Computed values

With r2SCAN, we obtain for orthorhombic ordered In0.2Al0.8Sb [Imm2, orthorhombic] ((001) plane strained biaxially by -1.5%) a volume of 30.0 Å³/atom.
Calculations on orthorhombic Cu2GeSe2Te [Imm2, orthorhombic] with r2SCAN yield a volume of 23.2 Å³/atom.
Calculations on CsPbTlCl6 [P312] (+2% biaxial strain in the (11-20) plane) with LDA (remark: doubtful: it relaxed to a cell whose proportions differ from the given one's by over 8%) yield a volume of 33.9 Å³/atom.
Calculations on orthorhombic PtCoB2 [Amm2, orthorhombic] with rMS-RPBEl yield a volume of 9.2 Å³/atom.
Calculations on cubic ordered RbCl0.25Br0.75 [Pm-3m, cubic] ([110] axis strained uniaxially by -1.2%) with PET-MAD-S 1.6+D3(BJ) (machine-learned potential) yield a volume of 39.1 Å³/atom.
With r2SCAN, we obtain for Hg3Zn3Se4Te2 [Cm] (at 1 GPa) a volume of 27.4 Å³/atom.
With GAM, we obtain for hexagonal ZnCaGe [P63/mmc, hexagonal] (remark: doubtful: it relaxed to a cell whose proportions differ from the given one's by over 8%) a volume of 22.1 Å³/atom.
With r2SCAN0, we obtain for hexagonal zinc monoxide (ZnO) [P63mc, hexagonal] ((11-20) plane strained biaxially by -1%) a volume of 11.5 Å³/atom.